DFT results

According to PBEsol, Ba3MgAg2 (P4/mmm) has a density of states within about 0.4 eV of the Fermi energy of 0.900 states/eV per atom.
According to PBEsol, zirconium selenide (ZrSe) (P63/mmc) has a density of states within about 0.4 eV of the Fermi energy of 0.377 states/eV per atom, an isotropically averaged Drude plasma energy of 3.314 eV, an unscreened plasma energy in the basal plane of 3.272 eV, an ω_p ∥ c of 3.397 eV, a (ρλ)_avg over directions of 23.95 10⁻¹⁶ Ω m² and an in-plane ρλ product of 24.76 10⁻¹⁶ Ω m².
At the HSE06+D3(BJ) level, tantalum tungsten molybdenum sulfide (TaWMo2S8) (P3m1) shows a density of states within about 0.4 eV of the Fermi energy of 0.147 states/eV per atom.
According to PBEsol, Y3ScAs3S (Amm2) has a density of states within about 0.4 eV of the Fermi energy of 0.239 states/eV per atom, a G_Hill of 58.62 GPa, a Hill-averaged Young's modulus of 143.8 GPa, a largest normal-mode wavenumber at the simulation cell's Brillouin-zone center of 278.4 cm^-1, a ΔE_mix vs. Cmmm Sc4As3S and Cmmm Y4As3S of 23.15 meV per atom and a ν (Hill average) of 0.227.
According to OFR2, lithium chromium molybdenum oxide (Li3CrMo2O6) (C2/m) (remark: not the ground state) has a density of states within about 0.4 eV of the Fermi energy of 0.160 states/eV per atom, a spin polarization near the Fermi level of -21.68 % and a highest spin moment of any atom of 2.101 Bohr magnetons.
According to PBEsol, BaCaSnBi intermetallic (Pmmm) has a density of states within about 0.4 eV of the Fermi energy of 0.514 states/eV per atom and a largest normal-mode wavenumber at the simulation cell's Brillouin-zone center of 147.6 cm^-1.
According to r2SCAN, silver aluminum silicide (AgAl4Si) (I41/amd) has a density of states within about 0.4 eV of the Fermi energy of 0.290 states/eV per atom.
According to PBEsol+SOC, EuSn2 intermetallic (P-3m1) has a density of states within about 0.4 eV of the Fermi energy of 1.454 states/eV per atom, a highest spin moment of any atom of 6.561 Bohr magnetons and a largest absolute orbital contribution to an atom's magnetic moment of 0.208 Bohr magnetons.
At the PBEsol level, HgSn3S2Te2 (Cm) shows a density of states within about 0.4 eV of the Fermi energy of 0.152 states/eV per atom and a largest normal-mode wavenumber at the simulation cell's Brillouin-zone center of 238.0 cm^-1.
At the BEEF-vdW level, Ta2AgCl12 (P-1) (remark: doubtful: the average over energy may be far from the value at the Fermi level itself, and can even change the other way) shows a density of states within about 0.4 eV of the Fermi energy of 0.238 states/eV per atom.
At the r2SCAN level, HfNbSi2O7 (C2) shows a density of states within about 0.4 eV of the Fermi energy of 0.269 states/eV per atom.
According to HSE06, Ti4S3Se3Te2 (P3m1) has a density of states within about 0.4 eV of the Fermi energy of 0.324 states/eV per atom.
According to HSE06, SrCaBi3 intermetallic (C2/c) has a density of states within about 0.4 eV of the Fermi energy of 0.343 states/eV per atom and a largest normal-mode wavenumber at the simulation cell's Brillouin-zone center of 155.6 cm^-1.
According to vdW-DF-C09, titanium selenide (TiSe2) (Pbcn) (-1.6% biaxial strain parallel to (001)) (remark: doubtful) has a density of states within about 0.4 eV of the Fermi energy of 0.414 states/eV per atom.
At the PBEsol level, SrGaB2S6 (R-3) shows a density of states within about 0.4 eV of the Fermi energy of 0.620 states/eV per atom, a C11 of 58.87 GPa, a C12 of 62.92 GPa, a C13 of 40.24 GPa, a C33 of 59.56 GPa and a C44 of 13.12 GPa.
At the optB88-vdW level, cobalt nickel silicide (Co3NiSi8) (Pm-3m) (+3% biaxial strain parallel to (110)) shows a density of states within about 0.4 eV of the Fermi energy of 0.333 states/eV per atom, an E_strained − E_unstrained of 19.19 meV per atom and a ⟨σ_∥⟩ (tension positive) of 6.696 GPa.
According to LDA, Ti3C2Si (P63/mmc) has a density of states within about 0.4 eV of the Fermi energy of 0.299 states/eV per atom.
According to rVV10, Cd2Cu4S3Se3 (P3m1) has a density of states within about 0.4 eV of the Fermi energy of 0.718 states/eV per atom.
At the PBEsol level, yttrium gallium silicide (Y4GaSi3) (Cm) (remark: doubtful: it relaxed to a cell whose proportions differ from the given one's by over 8%) shows a density of states within about 0.4 eV of the Fermi energy of 0.587 states/eV per atom, a G_Hill of 65.32 GPa, a Hill-averaged Young's modulus of 157.9 GPa, a largest normal-mode wavenumber at the simulation cell's Brillouin-zone center of 337.8 cm^-1, a ΔE_mix vs. Cmcm YGa and Cmcm YSi of -14.37 meV per atom and a ν (Hill average) of 0.208.
At the optB86b-vdW level, Ga4In2N4SbP (Cm) shows a density of states within about 0.4 eV of the Fermi energy of 0.205 states/eV per atom.
According to r2SCAN, barium gallium silicide (Ba2Ga3Si) (Amm2) has a density of states within about 0.4 eV of the Fermi energy of 0.519 states/eV per atom.
According to LDA, InGaAlBSb4 (Pm) has a density of states within about 0.4 eV of the Fermi energy of 0.081 states/eV per atom and a largest normal-mode wavenumber at the simulation cell's Brillouin-zone center of 496.4 cm^-1.
According to WC, Ca2Cd2SiGe (Imma) (remark: doubtful) has a density of states within about 0.4 eV of the Fermi energy of 0.255 states/eV per atom.
According to rev-vdW-DF2, PdPtZn10 intermetallic (C2/m) has a density of states within about 0.4 eV of the Fermi energy of 0.246 states/eV per atom.
According to LDA, Mn8B3C (P422) has a density of states within about 0.4 eV of the Fermi energy of 1.065 states/eV per atom.
According to HSE03, VPd3 intermetallic (Fmmm) has a density of states within about 0.4 eV of the Fermi energy of 0.491 states/eV per atom, a spin polarization near the Fermi level of 10.93 % and a highest spin moment of any atom of 2.305 Bohr magnetons.
According to r2SCAN, Si2GeP4 (Imma) has a density of states within about 0.4 eV of the Fermi energy of 0.360 states/eV per atom, a largest normal-mode wavenumber at the simulation cell's Brillouin-zone center of 440.1 cm^-1 and a ΔE_mix vs. Fd-3m Ge3P4 and Fd-3m Si3P4 of 27.54 meV per atom.
According to PBEsol, Pd5Al7 intermetallic (I4mm) has a density of states within about 0.4 eV of the Fermi energy of 0.329 states/eV per atom.
At the r2SCAN level, Ca2Cu2SbAs (Imma) shows a density of states within about 0.4 eV of the Fermi energy of 0.094 states/eV per atom, a largest normal-mode wavenumber at the simulation cell's Brillouin-zone center of 223.3 cm^-1 and a ΔE_mix vs. P4/nmm CaCuAs and P4/nmm CaCuSb of 12.49 meV per atom.
According to r2SCAN, LaMn2Al2C (P4/mmm) (remark: doubtful: the run may have ended in a false, metastable or unconverged electronic or spin state) has a density of states within about 0.4 eV of the Fermi energy of 0.505 states/eV per atom, a spin polarization near the Fermi level of -3.83 % and a highest spin moment of any atom of 1.590 Bohr magnetons.
According to HSEsol, HfZrPd3Ag (Imm2) has a density of states within about 0.4 eV of the Fermi energy of 0.311 states/eV per atom and a ΔE_mix vs. P4mm Hf2Pd3Ag and P4mm Zr2Pd3Ag of 0.133 meV per atom.
At the r2SCAN level, tantalum niobium carbide (Ta2NbC3) (Amm2) shows a density of states within about 0.4 eV of the Fermi energy of 0.714 states/eV per atom and a largest normal-mode wavenumber at the simulation cell's Brillouin-zone center of 554.4 cm^-1.